DFT results

Formula; Case; Method; Remark; E − E_polar [meV per 10-atom cell]
a CuInP2S6-type monolayer of CuInP2S6; at -2% biaxial strain, in a form with the mobile ion in the middle plane, moved towards the other metal, on the polar form's lattice; PBEsol; not checked against measurements; 162.95